How well do first-principles methods describe ZrOsAs (P-62m)?

Band gap: measured: 0 eV (C22 (Fe2P type), a metal, no gap) | calculated: PBEsol 0.00 eV; GAM 0.00 eV; rev-vdW-DF2 0.00 eV; r²SCAN+SOC 0.00 eV; HSE06 0.00 eV; r²SCAN 0.00 eV